First-principles data

Crystal  Symmetry  Case  Functional  Unit cell dimension a [Å]  b-axis lattice constant [Å]  c-axis length [Å]  ρ [g cm⁻³]  Average nearest-neighbor distance ⟨d_NN⟩ [Å]  Shortest Ge–neighbor distance in the first coordination shell [Å]
IrCoGeSi  P21  -0.75% [100] uniaxial strain  PBE  4.603  4.795  4.806  11.02  2.346  2.376